Calculated properties

When Cu_Si in zinc-blende GeSi [F-43m] is calculated with DFT-r2SCAN (remark: the spin is unsure), the number of unpaired electrons in the 0 charge state is 1, the number of unpaired electrons in the -1 charge state is 0.0, the number of unpaired electrons in the -2 charge state is 1 and the μ_Cu in the PAW sphere at defect charge state q = -2 is 0.14 μB.

When C_i in zinc-blende BP is calculated with DFT-r2SCAN (remark: the spin is unsure; a lower state may be missing), the number of unpaired electrons in the +1 charge state is 1, the number of unpaired electrons in the 0 charge state is 0.0, the number of unpaired electrons in the -1 charge state is 1, the μ_C in the PAW sphere at defect charge state q = +1 is 0.38 μB and the μ_C in the PAW sphere at defect charge state q = -1 is 0.35 μB.

When Y_W in monoclinic WO3 [P2_1/c] is calculated with DFT-r2SCAN, the number of unpaired electrons in the -2 charge state is 1 and the number of unpaired electrons in the -3 charge state is 0.0.

When interstitial B in Si2ON2 [Cmc21] is calculated with DFT-r2SCAN (remark: the spin is unsure; a lower state may be missing), the number of unpaired electrons in the +3 charge state is 0.0, the number of unpaired electrons in the +2 charge state is 1, the number of unpaired electrons in the +1 charge state is 0.0, the number of unpaired electrons in the 0 charge state is 1, the number of unpaired electrons in the -1 charge state is 0.0 and the number of unpaired electrons in the -2 charge state is 1.

When C_Ti in tetragonal TiBaO3 [P4mm] is calculated with DFT-r2SCAN (remark: the perfect host is probably unstable at 0 K), the number of unpaired electrons in the +3 charge state is 1, the number of unpaired electrons in the +2 charge state is 0.0 and the number of unpaired electrons in the 0 charge state is 0.0.

When interstitial Mo in zinc-blende InAs [F-43m] is calculated with r2SCAN+rVV10 (remark: the spin is unsure; a lower state may be missing), the number of unpaired electrons in the +3 charge state is 3, the number of unpaired electrons in the +2 charge state is 4, the number of unpaired electrons in the +1 charge state is 5, the μ_Mo in the PAW sphere at defect charge state q = +3 is 2.28 μB, the μ_Mo in the PAW sphere at defect charge state q = +2 is 2.79 μB and the μ_Mo in the PAW sphere at defect charge state q = +1 is 3.26 μB.

When Br_S in 2H-WS2 [P6_3/mmc] is calculated with r2SCAN+rVV10, the number of unpaired electrons in the +1 charge state is 0.0, the number of unpaired electrons in the 0 charge state is 1 and the μ_Br in the PAW sphere at defect charge state q = 0 is 0.07 μB.

We ran r2SCAN+rVV10 on W_In in cubic AlIn3As4 [P-43m] (an ordered alloy) (remark: the spin is unsure) and found that its number of unpaired electrons in the +2 charge state is 1, its number of unpaired electrons in the +1 charge state is 2, its μ_W in the PAW sphere at defect charge state q = +2 is 0.90 μB and its μ_W in the PAW sphere at defect charge state q = +1 is 1.56 μB.